First-principles data

compound	space group	theory	remark	Pugh's ratio B/G	speed of longitudinal sound waves [km s⁻¹]	transverse speed of sound [km s⁻¹]	Debye-averaged speed of sound [km s⁻¹]	θ_D [K]	minimum lattice contribution to the thermal conductivity [W/(m K)]
SnIr4La2Sb3	P-4m2, no. 115	r2SCAN	metallic, and in good metals electrons carry most of the heat	3.85	4.05	1.78	2.01	214	0.54
Pt2Y2Si3	Cmcm, no. 63	r2SCAN	metallic, and in good metals electrons carry most of the heat	1.71	5.40	3.09	3.44	391	0.94